Calculated properties

compound & symmetry & theory & D(E) averaged from about 0.2 eV below to about 0.2 eV above E$_F$ [states/eV per atom] & average band velocity magnitude at E$_F$ [10⁵ m/s] & polarization-averaged intraband plasma energy [eV] & orientation-averaged ρλ product [10⁻¹⁶ Ω m²] \\
\hline
LaAg & Pm-3m & GGA-PBEsol & 1.066 & 4.653 & 5.244 & 10.09 \\